| Compound | Symmetry | Case | Method | Remark | Result |
|---|---|---|---|---|---|
| Si4CGe3 | I-42m | (100) surface, 5.2 Å film | HSE06 hybrid DFT | doubtful: it includes the strain energy of another functional's geometry | surface energy 1.3 J/m² |
| La4Ti2N4Te3S | Amm2 | - | DFT (PBEsol) | - | alloy formation enthalpy from the I4/mmm parent compounds La2TiN2S2 and La2TiN2Te2 17.38 meV per atom |
| RbScTe2 | P6_3/mmc | (11-20) surface, 8.5 Å film | DFT (PBEsol) | - | surface energy 0.4 J/m² |
| In6GaN7 | R-3 | Hg_In defect, 1 in 12 | vdW-DF3-opt1 | - | theoretical electronic gap between occupied and empty levels 0.000 eV |
| Sr5AgZn4 | P4/mmm | (101) surface, 3.7 Å film | r2SCAN meta-GGA | - | surface energy 0.7 J/m² |
| CaFeGaO4 | Cmcm | neutral O vacancy (4-fold site), 28-atom cell | DSH | doubtful | theoretical widest gap in the density of states around EF 2.446 eV |
| Cd3Hg3SeTe5 | Cm | - | PBEsol+D3(BJ) | doubtful: it includes the strain energy of another functional's geometry | heat of formation -0.2 eV per atom |
| LaY3In2 | - | (110) slab, about 9 Å thick ({10-10} on the underlying hexagonal axes) | DFT (PBEsol) | - | average DOS within approximately ±0.2 eV of the Fermi level 1.051 states/eV per atom |